First-principles data

With r²SCAN, we obtain for La2O2Se [I4/mmm] an average electron effective mass of 1.10 mₑ.
Calculations on Cu5Co19O32 (copper cobalt oxide) [Cm, #8] with r2SCAN+U yield an average electron effective mass of 13.00 mₑ.
With r2SCAN+U, we obtain for Sr2CoGaO5 (strontium cobalt gallium oxide) [Cmc2_1, #36] an average electron effective mass of 25.00 mₑ.
Calculations on C17H19NO2S [Cc, #9] with r2SCAN+rVV10 yield an average electron effective mass of 26.00 mₑ.